DFT results

HSEsol run on B2AsP (space group I-42d) finished: net spin moment = 0.0 μB/atom
DFT-r2SCAN run on GaGe2Si4As (space group I-42m) finished: net spin moment = 0.0 μB/atom
r²SCAN+rVV10 run on K2Ba4Zn5Sn29 (space group R3m) finished: D_calc = 5.62 g/cm^3, decomposition energy ΔEd (compound minus competing phases) = 21 meV atom⁻¹, cohesive energy of the solid = 3.27 eV/atom
DFT-r2SCAN run on Ta3Nb3V2Ir8Ge8 (space group Pm) finished: volume = 15 A^3/atom
DFT-r2SCAN run on Ba3Zn7O10 (space group Pmmm) finished: volume = 13 A^3/atom
DFT-r2SCAN run on Mn3SbTe2 (space group Cm), wavelength: 633, thickness: 10 finished: color coordinate b* = -4, CIE 1976 a,b chroma = 4, solar absorptance of a flat surface = 70 %, visible light transmission (VLT) at 10 nm film thickness = 56 %, hyperbolic bandwidth = 0.51 eV, difference in %R between polarizations (λ = 633 nm) = 9 points
r²SCAN+rVV10 run on Mg3Sb2 (space group P-3m1) finished: LTC in the direction of easiest heat flow at 300 K from the phonon Boltzmann equation at the r2SCAN level = 1.57 W/m·K
DFT-r2SCAN run on RuOsIr4Zn2Ga4Ge4(010) surface (space group Pnn2) finished: surface energy σ = 1.8 J/m^2
DFT-r2SCAN run on RhBi2 (space group P-1) finished: λep⟨(ħω)²⟩ with the r²SCAN functional = 22 meV², logarithmic average phonon frequency ω_log in r2SCAN = 8.7 meV
DFT-HSE06 run on Mg2CdV2O8 (space group P21/c) finished: computed E_gap = 5.0 eV
DFT-r2SCAN run on PdBe5(311) surface (space group F-43m) finished: surface energy σ = 2.3 J/m^2
PBE0 run on MgCl2 (space group Fd-3m) finished: low-frequency dielectric constant = 5